Calculations on the reaction AlBr* + 2 F* → Al vacancy + AlF2Br(g) at a top Al atom (originally bonded to 6 F) on α-AlF₃(011̄2), six-coordinated site (cell area 1.92 nm²) with HSE06-D3(BJ)//r2SCAN+rVV10 (remark: not checked against measurements) yield an etch product desorption energy of 5.20 eV.